Within PBEsol, La5O9Sc (R3, no. 146) is found to have an electron effective mass of 1.11 electron masses.

Within PBE, GePdPtSi (Pm, no. 6) is found to have a volume of 16.1 Å³ per atom.

Ge2Sb2Se2Te3 (Cm, no. 8) (+1.5% biaxial strain in the (100) plane) was studied in r2SCAN, where its volume equals 30.8 Å³ per atom.

ZrGeSiO6 (P2) was studied in PBE, where its calculated band gap equals 4.42 eV.

Within LDA, Cu3In4Ni5 (P3m1, no. 156) (remark: doubtful: it includes the strain energy of another functional's geometry) is found to have a formation energy of -0.01 eV per atom.

MgZnSn2O6 (R3) was studied in PET-OMAD-S (machine-learned potential) (remark: without LO-TO splitting), where its highest zone-center phonon equals 605 cm⁻¹.

Within PBE, PtS8SnZr2 (C2/m, no. 12) (-1.2% biaxial strain in the (100) plane) is found to have a longest distance from Sn to its first shell of neighbours of 2.699 Å and a strain normal to the (100) plane of 1.121 %.

AgAl6Cu (P4/mmm, no. 123) (-0.8% biaxial strain in the (001) plane) was studied in PET-OMAD-S (machine-learned potential), where its volume equals 15.3 Å³ per atom.

Within PBE, Ag2S (Cmcm, no. 63) (+2.4% biaxial strain in the (100) plane, other dimensions held) is found to have an energy relative to the unstrained cell of 4.444 meV/atom and a mean in-plane stress, positive in tension of 1.168 GPa.

Within LDA, FeSc6Te2 (P-62m, no. 189) is found to have a formation energy of -0.72 eV per atom.

BaO6SrZr2 (Fm-3m, no. 225) (-0.8% biaxial strain in the (001) plane) was studied in LDA, where its energy relative to the unstrained cell equals 2.447 meV/atom and its mean in-plane stress, positive in tension equals -3.404 GPa.

GaN2Sc (P3m1, no. 156) (on the lattice of ScAlN2) was studied in LAK, where its calculated band gap equals 3.09 eV.

Ge3Si (P63mc, no. 186) (+4.5% shear strain between [0001] and [1-100]) was studied in Tersoff (force field), where its lowest optical phonon at the zone centre (negative if imaginary) equals 71.63 cm⁻¹.

Within PBE, Hf2O10Zr3 (R-3m, no. 166) (at 10 GPa) is found to have a change in volume of -3.737 %.

Bi2O8SbTa (Cmmm, no. 65) was studied in r2SCAN, where its volume equals 14.2 Å³ per atom.

Within PBEsol, Al3InP4 (Pm, no. 6) (at 1.5 GPa) is found to have an electron effective mass of 0.31 electron masses.

Within PBEsol, CrHfMo2 (P2/m, no. 10) is found to have a lowest optical phonon at the zone centre (negative if imaginary) of 144.9 cm⁻¹.

Within PET-OMAD-S (machine-learned potential), BiLi2Mg (P4/mmm, no. 123) is found to have an elastic constant C44 of 26.34 GPa, a Poisson's ratio (Hill average) of 0.150, a longitudinal speed of sound in a polycrystal of 3.694 km/s, a transverse speed of sound in a polycrystal of 2.371 km/s and an elastic Debye temperature of 283.3 K.

Within HSE06, CoH4LiO4 (P-1, no. 2) is found to have a calculated band gap of 4.36 eV.

NaVSeS (P-6m2) was studied in PET-OMAD-S+D3(BJ) (machine-learned potential), where its volume equals 16.4 Å³ per atom.

B20 MnSi (P213) was studied in PBEsol, where its lattice constant a equals 4.472 Å, its density equals 6.168 g/cm³, its mean distance to the nearest neighbour equals 2.260 Å, its shortest distance from Si to its first shell of neighbours equals 2.260 Å and its longest distance from Si to its first shell of neighbours equals 2.764 Å. As measured, it has a = 4.557 Å (cubic) and a density of 5.9 g/cm³ (cubic).

Within r2SCAN, GaInP2 (Pmn21, no. 31) (-2.25% biaxial strain in the (001) plane, other dimensions held) is found to have a lowest optical phonon at the zone centre (negative if imaginary) of 60.80 cm⁻¹, a mean electronic relative permittivity of 9.347 and a long-wavelength refractive index (mean over directions) of 3.057.

Within PBEsol, elpasolite F6FeKRb2 (on the lattice of Rb2KScF6) (remark: doubtful) is found to have a hole mass (harmonic mean over directions) of 3.669 m_e.

Within PBE, CaO4RuSr (I4mm, no. 107) is found to have a lattice constant a of 3.850 Å, a lattice constant c of 12.59 Å, a density of 5.209 g/cm³ and a mean distance to the nearest neighbour of 2.088 Å.